[r2SCAN+D3(BJ)-ATM] tetragonal Cu2ZrF8 (space group I422, No. 97), (1 0 1) surface plane, slab thickness = 4.7 Å: EA = 6.08 eV